{"formula": "LiCd2InTe4", "sg": "I-42m", "xc": "AMSET without the carriers' screening of phonons (r²SCAN's bands fitted to HSE06's, with spin-orbit coupling)", "μn at 600 K from AMSET [cm² V⁻¹ s⁻¹]": 108, "peak n-type thermoelectric power factor S²σ at 600 K from AMSET [μW/(cm K²)]": 3.7, "S (AMSET, ne = 10¹⁹ cm⁻³, T = 600 K) [uV/K]": -170, "peak dimensionless figure of merit for electron carriers at 600 K with an assumed phonon thermal conductivity κph": 0.19, "second-best-axis μn at 600 K computed with AMSET [cm² V⁻¹ s⁻¹]": 109, "intrinsic electron–polar-phonon scattering rate at 600 K [per ps]": 83.4}
{"formula": "α-bismuth tantalate", "case": "temperature: 600, bands: hse06, carriers: electrons, doping: 19", "xc": "AMSET without the carriers' screening of phonons (r²SCAN's bands fitted to HSE06's, with spin-orbit coupling)", "μn at 600 K from AMSET [cm² V⁻¹ s⁻¹]": 2, "second-best-axis μn at 600 K computed with AMSET [cm² V⁻¹ s⁻¹]": 3, "POP share of the total electron scattering rate at 600 K (pure crystal) [%]": 98, "intrinsic electron–polar-phonon scattering rate at 600 K [per ps]": 410.3, "μe (n = 10¹⁹ cm⁻³, 600 K, AMSET) [cm² V⁻¹ s⁻¹]": 2, "n-type electrical conductivity from AMSET at a carrier density of 10¹⁹ cm⁻³ and T = 600 K [S/cm]": 4}
{"formula": "chalcopyrite AIS", "sg": "I4̄2d, no. 122", "case": "temperature: 600, bands: hse06, carriers: electrons, doping: 19", "xc": "AMSET without the carriers' screening of phonons (r²SCAN's bands fitted to HSE06's, with spin-orbit coupling)", "μn at 600 K from AMSET [cm² V⁻¹ s⁻¹]": 115, "second-best-axis μn at 600 K computed with AMSET [cm² V⁻¹ s⁻¹]": 110, "POP share of the total electron scattering rate at 600 K (pure crystal) [%]": 93, "intrinsic electron–polar-phonon scattering rate at 600 K [per ps]": 74.2, "μe (n = 10¹⁹ cm⁻³, 600 K, AMSET) [cm² V⁻¹ s⁻¹]": 86, "n-type electrical conductivity from AMSET at a carrier density of 10¹⁹ cm⁻³ and T = 600 K [S/cm]": 137}
{"formula": "Cu₂CdGeSeS₃", "sg": "Cm, no. 8", "xc": "AMSET without the carriers' screening of phonons (r²SCAN's bands fitted to HSE06's, with spin-orbit coupling)", "μn at 600 K from AMSET [cm² V⁻¹ s⁻¹]": 187, "peak n-type thermoelectric power factor S²σ at 600 K from AMSET [μW/(cm K²)]": 6.7, "S (AMSET, ne = 10¹⁹ cm⁻³, T = 600 K) [uV/K]": -176, "peak dimensionless figure of merit for electron carriers at 600 K with an assumed phonon thermal conductivity κph": 0.32, "second-best-axis μn at 600 K computed with AMSET [cm² V⁻¹ s⁻¹]": 172, "intrinsic electron–polar-phonon scattering rate at 600 K [per ps]": 46.3}